monoclinic HfO2, H_i-W_Hf complex, charge +1, spin 1, about C1 symmetry by DD-PBE0 on HSE06 geometries -> net spin on all the H atoms 0.02 electrons, net spin on all the Hf atoms 0.05 electrons, net spin on all the O atoms 0.41 electrons, net spin on all the W atoms 1.52 electrons
HfSiO4 (I4_1/amd), H_i-Si_Hf complex, charge 0, spin 1/2, about C1 symmetry by PBEsol on HSE06 geometries (remark: this charge is never the stable one) -> net spin on all the H atoms 0.10 electrons, net spin on all the Hf atoms 0.01 electrons, net spin on all the O atoms 0.35 electrons, net spin on all the Si atoms 0.55 electrons
ZrSiO4 (I4_1/amd), H_i center, charge 0, spin 1/2, about C1 symmetry by PBEsol on HSE06 geometries (remark: this charge is never the stable one) -> net spin on all the H atoms 0.02 electrons, net spin on all the O atoms 0.21 electrons, net spin on all the Si atoms 0.03 electrons, net spin on all the Zr atoms 0.75 electrons
HfZrO4 (Pc), Y on Hf's site next to interstitial H, polar orthorhombic phase, Hf and Zr in alternate (001) planes, charge +1, spin 1/2, about C1 symmetry by PBEsol on HSE06 geometries -> net spin on all the H atoms 0.00 electrons, net spin on all the Hf atoms -0.01 electrons, net spin on all the O atoms 1.03 electrons, net spin on all the Y atoms 0.00 electrons, net spin on all the Zr atoms -0.02 electrons